Simulation summary

- isolated slab with 2 metal-atom layers built from bulk non-polar Pbcn HfO2 in the (110) orientation, Miller indices referred to a 4.9 × 5.7 × 5.2 Å cell, clean surface: r²SCAN+rVV10 (remark: not checked against measurements) mean cation Bader charge in cation layer 1 (counted from the surface, mean of both faces) 2.60 e